Calculated properties

Task: estimate the ωB97M-V//ωB97X-D3(BJ) result for the gas-phase ion-pair formation e⁻ + Ga(NH2)(NHtBu)2 → Ga(NH2)(NHtBu)⁻ + NHtBu⁺ (rearranged) + e⁻ (remark: not checked against measurements).
Answer: thermodynamic energy threshold E$_{thr}$ at 0 K 6.90 eV

Q: What does RPBE//rev-vdW-DF2 give for the reaction CNH* → NH* + C* on Al-terminated D023-ZrAl3(110)?
A: The E$_{a}$ from the adsorbed reactant is 0.48 eV.